| Compound | Space group | Case | Theory | Remark | Result |
|---|---|---|---|---|---|
| β-MoGe2 (100) | I4/mmm, no. 139 | 9.9 Å thick film | HSE06 | doubtful: it includes the strain energy of another functional's geometry | surface energy σ 2.3 J m-2 |
| Au3 Cs1 S2 | P-3m1, no. 164 | P_{S}, 1-in-12 replacement | MACE-MPA-0 (machine-learned potential) | - | substitution energy 0.8 eV |